Computed values

According to MACE-MPA-0 (machine-learned potential), neutral V$_{In}$ (site 4 of 5) in In$_5$PAs$_4$ (Cm, monoclinic) (30-atom cell, from the pure elements) has a formation energy of 2.59 eV.

According to PBEsol, a neutral Sn-on-Ti antisite in Heusler TiFe2Sn (Fm-3m) (32-atom cell, from the pure elements) has a formation energy of 2.33 eV.

At the PET-OMat-S (machine-learned potential) level, neutral V$_{N}$ in ZrN (P6$_3$/mmc, hexagonal) (under +1.5% of biaxial strain in the (0001) plane, 36-atom cell, Zr-rich) shows a formation energy of -0.16 eV.

According to PBE+D3(BJ), neutral B$_{i}$ in hcp Ag (P6$_3$/mmc, hexagonal) (under -0.75% of biaxial strain in the (0001) plane, 36-atom cell, from the pure elements) (remark: doubtful: it includes the strain energy of another functional's geometry) has a formation energy of 2.13 eV.

According to PBE, neutral V$_{Al}$ (10-fold site) in YCu$_4$Al$_8$ (Immm, orthorhombic) (26-atom cell, from the pure elements) (remark: doubtful: it includes the strain energy of another functional's geometry) has a formation energy of 0.46 eV.

At the MACE-MPA-0 (machine-learned potential) level, neutral V$_{Sn}$ in ZrTiSn$_2$S$_8$ (C2/m, monoclinic) (24-atom cell, from the pure elements) shows a formation energy of 2.39 eV.

According to PBE, a neutral B vacancy in Ti2BSn (P63/mmc) (32-atom cell, from the pure elements) (remark: doubtful: it includes the strain energy of another functional's geometry) has a formation energy of 1.90 eV.

According to LDA, a neutral As-on-Sb antisite in Al3As2Sb (I-4m2) (30-atom cell, from the pure elements) (remark: doubtful: it includes the strain energy of another functional's geometry) has a formation energy of -0.56 eV.

According to rev-vdW-DF2, neutral V$_{Ge}$ in GeSb$_2$Te$_4$ (R3m, rhombohedral) (28-atom cell, from the pure elements) has a formation energy of 1.04 eV.

At the r2SCAN level, a neutral H interstitial in TaWN2 (Pmm2) (32-atom cell, from the pure elements) shows a formation energy of 1.84 eV.

According to PET-OMat-S (machine-learned potential), a neutral Al vacancy (site 2 of 6) in Al6PAs3Sb2 (Cm) (36-atom cell, from the pure elements) has a formation energy of 3.43 eV.

At the rVV10 level, a neutral Si vacancy (site 1 of 5) in SnSi13 (R3) (42-atom cell, Si-rich) (remark: doubtful: it includes the strain energy of another functional's geometry) shows a formation energy of 2.53 eV.

According to PET-OMat-S (machine-learned potential), neutral As$_{P}$ in Al$_2$PAs (Pmn2$_1$, orthorhombic) (32-atom cell, from the pure elements) has a formation energy of 0.31 eV.

According to PET-MAD-S 1.6 (machine-learned potential), neutral V$_{Si}$ (next to 1 Ge, 3 Mo, 2 Nb and 4 Si) in Nb$_2$Mo$_2$Ge$_3$Si$_5$ (Amm2, orthorhombic) (36-atom cell, from the pure elements) has a formation energy of 2.43 eV.

According to RPBE, neutral V$_{S}$ in Mg$_2$SSe (C2/m, monoclinic) (under -2.4% of biaxial strain in the (11-20) plane ({110} on the underlying cubic axes), 72-atom cell, from the pure elements) (remark: doubtful: it includes the strain energy of another functional's geometry) has a formation energy of 3.68 eV.

At the rVV10 level, neutral v$_{V}$ in VTaC$_2$ (R$\bar{3}$m, rhombohedral) (28-atom cell, from the pure elements) (remark: doubtful: it includes the strain energy of another functional's geometry) shows a formation energy of 3.91 eV.